First-principles data

When the band of the bend of NH bonded to two Si (the highest in wavenumber of 3 such; one mode per cell) at the reacting site after the step N-HfCl3* + NH3 → N-HfCl2(NH2)* + HCl (earlier: HfCl4 binds at N-H and loses Cl as HCl) on β-Si3N4(0001) with 6.0 NH2 and 6.0 NH per nm² (1.5 nm² cell) is calculated with r²SCAN+rVV10 (remark: such values missed their lab check in r2SCAN+rVV10; the product may have lower forms), the harmonic vibrational frequency is 1282 cm^-1 and the ν̃_harm with H replaced by ²H is 1025 cm^-1.

When SiH2CH3 adsorbed on Co/Si-terminated CoSi(100) precovered with 2.6 acac per nm² (1.56 nm² cell, acac: acetylacetonate) is calculated with r²SCAN+rVV10//rev-vdW-DF2 (remark: the same calculation in rev-vdW-DF2 missed its lab check on clean surfaces; the slab's lower magnetic state isn't used), the ΔE_form with CH4, SiH4 and H2 gases as the energy reference is 0.11 eV.

We ran LAK with a full core hole on r²SCAN geometries on an O atom (neighbours Zn at 2.02 Å (which has 5 O), Zn at 2.05 Å (5 O), In at 2.20 Å (6 O), In at 2.26 Å (5 O)) in amorphous ternary oxide containing indium and zinc in a mole ratio of 1 to 5 (defect-free, quenched sample 2, 1 eV broadening, energy scale calibrated to ZnO's measured peak) (remark: such values missed their lab check; a learned potential made the glass) and found that its O K-edge onset energy (σ = 0.25 Mb) is 531.38 eV, its center of gravity of the O K-edge absorption from 528 to 548 eV is 538.37 eV, its photon energy of the 1st of 2 absorption maxima at the oxygen K edge is 534.3 eV and its E_peak (O K-edge XAS, 2nd of 2 peaks) is 538.9 eV.

When XeF2 adsorbed on θ-TaN(0001), with a full layer of NH in the places of the next N (coverage 1.12 per nm², reacted: split into Xe (unbound) and 2 × HF (with H from the surface, unbound), 2 Xe-F bonds opened) is calculated with r²SCAN+rVV10 (remark: an idealized termination), the change in nonlocal dispersion energy on adsorption is -0.20 eV.

When an O atom (bonded to 1 In and 2 Ga; to 2 In and 2 Ga without the defect; 3.28 Å from the defect) at an O vacancy (charge 0; the missing O was bonded to 1 In, 1 Ga and 2 Zn; nearest metals Ga at 1.3 Å, Zn at 1.8 Å, Zn at 1.9 Å, In at 2.4 Å and In at 3.3 Å) in amorphous oxide with a metal composition of In:Ga:Zn = 2:3:1 is calculated with r2SCAN (remark: such values missed their lab check; a learned potential made the glass; the sign means little, as η is near 1), the ¹⁷O NMR quadrupolar coupling parameter C_Q is 3.52 MHz and the electric field gradient asymmetry parameter is 0.95.

We ran r²SCAN+rVV10//rev-vdW-DF2 on the reaction Pt(CH3)3(Cp)* → Pt(CH2)(CH3)2(Cp)* + H* on Si-terminated PtSi(011) (axes b < a < c) precovered with 17.7 Pt per nm² (1.58 nm² cell) (remark: the same calculation in rev-vdW-DF2 missed its lab check on clean surfaces' barriers; the barrier may be far too high, as the path may not begin at the reactant's lowest pose) and found that its apparent activation energy relative to the gas-phase reactant is -1.53 eV.

We ran r²SCAN + transition-state theory with a kT/h prefactor on an O vacancy near the SiO2/Si0.75Ge0.25(110) interface, Si0.75Ge0.25 coherently strained to Si (0.1 Å into the Si0.75Ge0.25 from interface 1, total charge +1, reaction: Si-H-Si → Si-Si + H on a nearby anion) (remark: one path at one site in one model; not checked against measurements) and found that its log₁₀ of the forward reaction rate (s⁻¹) including zero-point energy at 125 °C is -9.8 and its log₁₀ of the forward reaction rate (s⁻¹) including zero-point energy at 400 °C is -0.3.

When a freestanding 0.44 nm (10-10) film of Pt2Al3 (space group P-3m1, No. 164) (4 atomic layers, both faces Al-terminated, 300 K, current along [1-210]) is calculated with PBEsol on rescaled r²SCAN geometries (remark: not checked against measurements; very sensitive to the Fermi level), the ballistic Landauer conductance per width is 2.36 G₀/nm, the conductance per unit cross-section in the ballistic limit is 0.418 ×10¹⁵ S/m², the ballistic conductance per unit area relative to bulk is 0.862 and the conductivity ratio σ/σ_bulk assuming equal, constant relaxation times is 0.519.

We ran PBEsol on Co substituting for Al at the Σ3 (111)[1-10] symmetric tilt grain boundary in IrAl with the CsCl structure (one solute atom per 0.62 nm²) (remark: not checked against measurements; the fracture surfaces are metastable) and found that its free-surface minus interface segregation energy per solute atom (Rice-Wang, negative = embrittling), with the solute at its as-cleaved surface site is 0.52 eV.

When vacancy-mediated migration of Ir in TiSi (space group Pnma, No. 62) (on Ti's site, paired with a vacancy of Ti, axes b < c < a) is calculated with optB86b-vdW on r²SCAN geometries (remark: the same calculation in r2SCAN missed its lab check), the activation energy of diffusion at a fixed vacancy concentration is 2.67 eV.

We ran rev-vdW-DF2 on the reaction Ru(chd)(CO)3(g) + Al(CH3)3(g) → RuAl(s) + C6H6(g) + 1/4 C2H4(g) + 3 CO(g) + 5/2 CH4(g) (chd: 1,3-cyclohexadiene) (remark: this method missed its lab check, putting depositions too far uphill) and found that its electronic reaction energy ΔE_r is -0.07 eV, its Δ_rG at 200 °C, p_i = 1 bar for every gas is -3.08 eV, its Δ_rG at 300 °C, p_i = 1 bar for every gas is -3.66 eV and its Δ_rG at 400 °C, p_i = 1 bar for every gas is -4.23 eV.

We ran HSE06-D3(BJ)//r²SCAN+rVV10 with a ωB97M-V cluster correction on the etch step (*Ge)SiH3 + H2O(g) → *GeH + SiH3(OH)(g) (H2O breaking the last Si-Ge back bond) on Ge(111), with one H on each top Ge atom (1.25 nm² cell) (remark: r2SCAN+rVV10 missed its lab check on barriers) and found that its forward barrier from the adsorbed state is 1.31 eV, its relative TS energy (separated reactants = 0) is 1.18 eV, its reverse activation barrier with respect to the adsorbed final state is 1.78 eV and its overall activation energy (maximum energy rise from any state to any later state, desorption included) is 1.31 eV.

We ran HISS on Ti replacing Hf (Ti_Hf) in HfSiO4 (space group I4_1/amd, No. 141) (net spin 1 μB at charge +1 and 0 μB at charge 0) (remark: this method missed its lab check) and found that its charge-state transition level (+/0) referenced to the VBM is 0.62 eV and its charge-state transition level (+/0) under the CBM is 7.59 eV.

When a Ga atom (bonded to 4 O at 1.80 to 1.90 Å) (the 2nd highest in coupling of 5 such) in amorphous ternary oxide containing indium and gallium in a mole ratio of 1 to 2 (defect-free, quenched sample 6) is calculated with r2SCAN (remark: such values missed their lab check; a learned potential made the glass), the ⁷¹Ga quadrupolar coupling constant C_Q is 19.9 MHz and the electric field gradient asymmetry parameter is 0.51.

When C replacing N adjacent to B replacing Si (C_N–B_Si) in sinoite (Si2N2O) (in its lowest form at each charge) is calculated with DD-r²SCAN (remark: not checked against measurements), the charge-state transition level (0/-) referenced to the VBM is 2.19 eV, the shift per unit pressure of the (0/-1) defect level measured from the valence band edge, E_T − E_V is 51 meV/GPa and the pressure coefficient of the energy separation from the (0/-1) level up to the CBM is 12 meV/GPa.

When the reaction B-O + HCl → B-Cl + H-O of one molecule with one B-O bond in BSG dielectric containing four boron atoms per 15 silicon atoms (represented by Si30B8O72) (at one 1.36 Å bond picked for a low transition state, with the attacked B bonded to 3 O, and the leaving O to 1 B and 1 Si at an angle of 138° to the bond, at the transition state) is calculated with r²SCAN+rVV10 (remark: the glass is a bond-switching model; the attacked bond doesn't fully break), the atoms-in-molecules (AIM) charge on the B undergoing attack is 2.38 e, the Bader charge q(O) of the leaving atom is -1.56 e, the partial charge (Bader) on the molecule's Cl is -0.63 e and the AIM charge on the hydrogen atom being transferred is 0.61 e.